tetragonal Ba-Y-In compound BaY$_4$In$_5$ [#123] / r²SCAN / mean atomic volume 29 Å3/atom
tetragonal cadmium tin telluride CdSn$_4$Te$_5$ [#87] / GGA-PBEsol / mean atomic volume 30 Å3/atom
orthorhombic Ag-Au-Cu-Ga compound AgAuCuGa$_2$ [#42] / r²SCAN / mean atomic volume 16 Å3/atom
trigonal Pd-Pt-Bi compound PdPtBi$_2$ [#164] / r²SCAN / mean atomic volume 23 Å3/atom